Computed values

| Formula | Space group | Case | Method | Remark | Result |
|---|---|---|---|---|---|
| protonolysis reaction IrF₆(g) + N₂H₄(g) → Ir(NH₂NH)F₅(g) + HF(g) | - | - | r2SCAN-D4 on a saddle from the learned potential OrbMol-v2 | not checked against measurements; DFT didn't confirm this saddle; strong spin-orbit coupling is left out | transition-state electronic energy relative to the separated reactants (doublet path, step 2 of 2) -44.8 kJ/mol |
| fluorinated m-HfO₂(1̄11) at a coverage of 18.3 F atoms nm⁻² | - | C atom (bonded to 3 H and Si; one of 3 alike) of intact adsorbed SiMe3Cl, adsorbate coverage of 0.76 per nm² | HSE06 ΔSCF on r2SCAN+rVV10 geometries | its lab check passed, but had no case like this; the surface is metastable, as it has a lower form; a bond of the surface opens | carbon 1s ionisation energy referred to the adsorbate-free surface's vacuum level after calibration against a single measured line 291.05 eV |
| nonpolar orthorhombic Pbcn polymorph of ZrO₂ at cation fractions of 6.25% In and 6.25% Ta | - | fully relaxed Zr₂₈In₂Ta₂O₆₄ supercell, one special quasi-random structure | r2SCAN meta-GGA | not checked against measurements | calculated bandgap (counting any defect levels) 4.6 eV |
| OSG network (SiCOH) of composition Si₂₂C₂₂O₃₃H₆₆ with as many CH3 groups as silicon atoms | - | one Ne atom, at the bottleneck in one periodic cell, closest contact 2.29 Å between Ne of the gas and H of the glass, opening centred 1.87 Å from the nearest atom of the undisturbed structure | transition-state theory on r2SCAN+rVV10 | not checked against measurements; the glass is a bond-switching model; the gas only turns or shifts at the saddle; uncertain by an order of magnitude or more; a real film may be far more permeable | decimal logarithm of the permeability P (mol m⁻¹ s⁻¹ Pa⁻¹) of that simulation cell in the dilute-gas limit at 25 °C -13.8; decimal logarithm of the permeability P (mol m⁻¹ s⁻¹ Pa⁻¹) of that simulation cell in the dilute-gas limit at 200 °C -13.6; decimal logarithm of the permeability P (mol m⁻¹ s⁻¹ Pa⁻¹) of that simulation cell in the dilute-gas limit at 400 °C -13.5 |
| wz-AlN with a cation-site Sc concentration of 8.33% | - | (0001) film, -3% biaxial strain, one Al₄₄Sc₄N₄₈ SQS | GGA-PBEsol | not checked against measurements | ε⊥^S (static, E ⊥ c) 8.36; static relative permittivity εr along c at constant strain 9.84 |
| gas-phase dissociative electron attachment e⁻ + RuCpH → RuH + Cp⁻ | - | - | PBE0-D3(BJ)//ωB97X-D3(BJ) | not checked against measurements | reaction threshold energy from thermochemistry at 0 K 1.87 eV |
| Mo | Im3̄m | kink in the step along [1-11] on the (110) surface, non-reconstructed (13 11 4̄) vicinal slab, 9.0 Å kink separation, 9.2 Å terrace width, mean for 10-coordinate molybdenum atoms counting bonds up to 3.25 Å | GGA-PBEsol | - | outward displacement from the bulk position normal to the vicinal surface -0.10 Å; average change from bulk in the lengths of bonds to neighboring atoms -1.5 %; centre of the occupied d band (εd − EF) -2.35 eV |
| GaInZnO₄ | R3m | Ge_Zn, ordered approximant, net defect charge +2 e | HSE06 hybrid DFT | its small supercell probably lowers the symmetry | on-site force constant of Ge along the softest direction 28.7 eV/Å²; intermediate principal value of the onsite force-constant tensor Φii of the germanium atom 36.3 eV/Å²; maximum principal value of the onsite force-constant tensor Φii of the germanium atom 36.4 eV/Å² |
| one Nb atom on suspended single-layer 1H-TaS₂ with one O substituting for S on the upper side | - | - | r2SCAN+rVV10 on rev-vdW-DF2 geometries | this method missed its lab check; noisy, as this method makes the sheet falsely magnetic | E_bind at the most favourable binding site, free-atom reference, positive when bound 6.50 eV; transition-state energy relative to the isolated atom, for passage through the sheet -3.26 eV; most favorable site energy, adatom on the perfect sheet as reference -0.57 eV; energy relative to an adatom on the pristine sheet at the transition state for passing through 2.68 eV |
| the reaction Mo((CH3)3CN)* → Mo* + (CH3)3CN* on Mo/N-terminated β-Mo2N(001) | - | - | rev-vdW-DF2 | this method missed its lab check; the program warned about an electronic state; the barrier may be too low, as DFT didn't follow the whole path | forward activation barrier from the adsorbed reactant 1.04 eV |
| rupture of the Si–N bond of Si(OH)₃-N(SiH₃)₂ (a model cluster for silicon nitride) by a water molecule with the aid of ethane-1,2-diamine in aqueous solution | - | 3 extra explicit H2O, [etchant] = 1 M, associative pathway | LC-ωPBE-D3(BJ)/SMD//B3LYP-D4 | this method missed its lab check; ωB97M-V's Si-N barriers are far below those from measured etch rates | free energy of activation ΔG_act (25 °C, max. rise from reactants or any prior minimum) 59.5 kJ/mol; decadic logarithm of the Eyring–Polanyi rate per bond in s⁻¹ at 25 °C with etchant at 1 mol dm⁻³ 2.4 |
| CuAl | C2/m | 0.2 at.% excess Al, cell with β = 125° | r2SCAN + dilute-defect thermodynamics | this method missed its lab check on diffusion in compounds; a lower path may exist | effective activation energy for diffusion along a via the Al antisite-vacancy pair at 300 °C (formation + migration) 1.55 eV; effective activation energy for diffusion along a via the Cu antisite-vacancy pair at 300 °C (formation + migration) 3.71 eV |
| PbCuLa | P6₃/mmc | cell and coordinates from the r²SCAN meta-GGA | LAK + Boltzmann transport with a constant mean free path | the same calculation in r2SCAN missed its lab check; the mean Hall coefficient's sign depends on the scattering that is assumed; so anisotropic that a polycrystal's value can lie far from the mean | low-field Hall coefficient R0 for H ∥ a at T = 295 K -6.33 ×10⁻¹⁰ m³/C; weak-field ordinary Hall constant at 295 K for a c-axis field (positive if hole-like) -0.547 ×10⁻¹⁰ m³/C; low-field ordinary Hall constant at 295 K, averaged over field directions (positive if hole-like) -4.41 ×10⁻¹⁰ m³/C |
| γ-ZrH | - | cell and coordinates from the r²SCAN meta-GGA | HSE06 hybrid DFT | - | mean Fermi velocity vF 5.31 ×10⁵ m/s |
| CO2 adsorbed on Ni-terminated δ-Ni2Si(100) (axes b < a < c) | - | - | rev-vdW-DF2 | this method missed its lab check | ΔE_ads (negative for stable adsorption) -0.42 eV; formation energy referenced to gas-phase H₂O, CH₄ and H₂ 1.57 eV |
| H⁻ + SnH·py channel in gas-phase DEA to the pyridine adduct SnH₂·py | - | py: pyridine | ωB97M-V//ωB97X-D3(BJ) | not checked against measurements | reaction threshold energy from thermochemistry at 0 K 1.98 eV |
| surface-hydroxylated α-Al₂O₃(11̄02) with both non-bridging (4.1 nm⁻²) and bridging (4.1 nm⁻²) OH | - | band of the bend of OH bonded to Al (5 modes per cell), 1.2 nm² supercell | rev-vdW-DF2 | such values missed their lab check in r2SCAN+rVV10 | intensity-weighted average harmonic wavenumber 744 cm^-1 |
| otherwise hydrogen-covered silicon (001)-(2×1) surface with SB steps in the nonrebonded configuration | - | reaction NH3(g) → NH2* + H* (dissociative adsorption) at two neighbouring atoms of a step's edge (bare Si and bare Si), surface cell area 4.73 nm² | r2SCAN+rVV10 | this method missed its lab check on barriers; a spin crossing wasn't calculated | activation energy from the adsorbed state 0.42 eV; ΔETS with reactants at infinite separation as reference -1.02 eV; reverse barrier 1.46 eV |
| Rh vacancy on Si-terminated B20 RhSi(110) | - | ideal bulk truncation, energetically most favorable termination | GGA-PBEsol | not checked against measurements | ΔEf^eff vs. stoichiometric bulk at 300 °C 0.80 eV |
| reaction RhCp(CO)2* → Rh(cyclo[CCHCHCHCH])(CO)2* + H* on Rh(211) | - | - | r2SCAN+rVV10//rev-vdW-DF2 | the same calculation in rev-vdW-DF2 missed its lab check; a bond is so stretched that an adsorbate may be little more than its pieces; the barrier may be too low, as DFT didn't follow the whole path; it probably has a faster way to split; the slab's lower magnetic state isn't used | forward activation barrier from the adsorbed reactant 0.52 eV |
| InAs | F-43m | slip by 1/6[11-2] on (111), in the glide set, under 3% compressive strain along the plane's normal, counting the work against that constant stress | LDA on r2SCAN geometries | not checked against measurements | γus (normal relaxation only) 1210 mJ/m²; generalized stacking fault energy (GSFE) at the end of the slip path, relaxed only normal to the fault plane 46.3 mJ/m² |
| BPSG dielectric containing three boron and two phosphorus atoms per 14 silicon atoms (represented by Si₂₈B₆P₄O₇₅) | - | reaction P=O + HF → P(F)-OH of one molecule with one P=O bond, at one 1.45 Å bond picked as typical, with the attacked P bonded to O at 1.45, O at 1.57, O at 1.57 and O at 1.58 Å, and the double bond's O to P at 1.45 Å, the 1st of 2 such | r2SCAN+rVV10 | this method missed its lab check on reaction energies; the glass is a bond-switching model | ΔGr (T = 25 °C, pi = 1 bar for every gas) 0.32 eV; ΔGr (T = 400 °C, pi = 1 bar for every gas) 0.91 eV; ΔGr (T = 900 °C, pi = 1 bar for every gas) 1.67 eV |
| Au | Fm-3m | in tension along [100], other stresses relaxed | GGA-PBEsol | not checked against measurements; in r2SCAN an instability sets in before the peak | ε_eng at peak tensile stress 32.5 % |
| the aqueous cleavage of the In-As bond of InCl2(H2O)-AsH2 (a cluster model of InAs) by acid hydrolysis with H3O⁺ | - | 3 further explicit waters, etchant at 1 mol/L, hydrolysis | r2SCAN-D4/SMD//B3LYP-D4 | this method missed its lab check; includes the metal's uptake of water; the metal may hold too few waters | free energy of the pre-reaction complex with respect to the isolated reactants at 25 °C 26.3 kJ/mol; free energy of activation for step 1 (hydrogen transfer) relative to the separate reactants at 25 °C 65.2 kJ/mol; ΔG of INT relative to isolated reactants at 25 °C (bond uncleaved, no new non-water ligand on the metal) 18.8 kJ/mol; Gibbs energy ΔG of the post-reactive complex relative to the reactants at infinite separation (25 °C) 20.3 kJ/mol |